| compound | symmetry | functional | result |
|---|---|---|---|
| Ba2GaAl4Si3 | P-4m2 | r2SCAN | reflectance dip wavelength 650 nm; reflectivity at the dip 53 % |
| Ba8PtN2 | C2/m | r²SCAN+rVV10 | formation energy -0.48 eV/atom |
| CsKCo2Br8 | P-1 | HSE06 | theoretical electronic band gap 2.15 eV |
| Y3MgPd2 | P4/mmm | r2SCAN | formation energy -0.61 eV/atom |
| Sr2Ag6InGa | C2/m | r2SCAN | NN Ag–Ga separation 2.59 Å; NN Ag–In separation 2.75 Å; NN Sr–Ag separation 3.36 Å |
| Ca4Pd5As5 | Cmcm | r2SCAN | avg. Bader vol. (Ca) 13.8 Å^3; avg. Bader vol. (Pd) 22.2 Å^3; avg. Bader vol. (As) 23.8 Å^3 |
| K3LiPb2O6 | C2/m | r2SCAN | energy separation between the two highest valence bands 0.00 eV |
| NiCoTe4 | C2/m | r²SCAN+rVV10 | Drude plasma energy ħΩ_p 4.07 eV; rms electron group velocity at EF 6.40 ×10⁵ m/s; ρ0 × λ 20.9 ×10⁻¹⁶ Ω m²; smallest principal plasma frequency 3.06 eV; maximum plasma frequency 4.53 eV; electrical resistivity times electron mean free path (ρ·λ) for transport along the best axis 16.6 ×10⁻¹⁶ Ω m² |